Calculated properties

Crystal & Space group & Case & Functional & Remark & Result \\
\hline
Sc4Pt2PdNi & R-3m, rhombohedral & - & SOGGA11 & - & density of states within about 0.2 eV of the Fermi level 0.641 states/eV per atom \\
V2TiS4Se2 & P3m1, trigonal & - & rev-vdW-DF2 & - & volume 19 Å³/atom \\
LiCrO2 & C2/m, monoclinic & under biaxial strain of -1.5% in the (001) plane & MACE-MPA-0 (machine-learned potential) & doubtful & energy relative to the unstrained cell 4.892 meV/atom; mean in-plane stress, positive in tension -5.837 GPa \\
CuBC4N4 & P-43m, cubic & under biaxial strain of -1% in the (110) plane & r²SCAN & - & volume 16 Å³/atom \\